DFT results

At the DD-PBE0 on HSE06 geometries level, N on O's site next to Ti on Mg's site in MgO (Fm-3m) (charge -1, spin 1, about C2 symmetry, nucleus: Mg with 1 N at 2.07 Å and 5 O at 2.13 to 2.15 Å, 2.93 Å from the atom with the most spin, mean of 2 alike) (remark: the isotropic part lacks core polarization) shows an isotropic ²⁵Mg hyperfine coupling a of -0.33 MHz and an axial ²⁵Mg hyperfine coupling b (A∥ = a + 2b) of -0.15 MHz.